Computed values

crystal & space group & system & functional & remark & result \\
\hline
reaction Ru(dmpd)2* → Ru(dmpd)* + dmpd* on Ru(0001) precovered with 0.6 dmpd per nm² & - & 1.59 nm² cell, dmpd: 2,4-dimethylpentadienyl & harmonic transition-state theory on optB88-vdW//rev-vdW-DF2 & the same calculation in rev-vdW-DF2 missed its lab check on clean surfaces' barriers; the path may rise further; only an estimate, as no saddle converged; may be too fast, as any rise to the separated fragments isn't counted & lg(k$_{fwd}$/s⁻¹) at 200 °C 2.6; lg(k$_{fwd}$/s⁻¹) at 300 °C 4.5; lg(k$_{fwd}$/s⁻¹) at 400 °C 5.9 \\
polar Pca2_1 ZrO$_2$(001) slab between the (110) faces of two tungsten electrodes shorted together & - & 8 cation planes thick, bcc W strained to fit the film, abrupt single-domain model, polarization counted from cubic fluorite, with 1/2 O removed for each outermost cation at its top interface, polarized away from the top interface & RPBE on r2SCAN+rVV10 geometries & not checked against measurements & electric field across the film thickness (negative when opposing the polarisation) 2.7 MV/cm \\
monoclinic hafnium dioxide & P2$_1$/c & substitutional Br impurity at the O site, charge 0, spin 1/2, on the O site with 3 Hf at a mean 2.08 Å, about C1 symmetry, nucleus: Br with 3 Hf at 2.49 to 2.68 Å and 4 O at 2.60 to 2.84 Å, part of the defect, 2.49 Å from the atom with the most spin & HSE06 hybrid DFT & the isotropic part lacks core polarization & A$_{iso}$(⁷⁹Br) -18.9 MHz; anisotropic ⁷⁹Br hyperfine constant b (A∥ = a + 2b) -2.90 MHz \\
TaN & P-6m2 & WC-type structure, in compression along [0001], other stresses relaxed & r2SCAN meta-GGA & past the first instability in r2SCAN & transverse strain along [2-1-10] at 20% compressive strain 5.3 % \\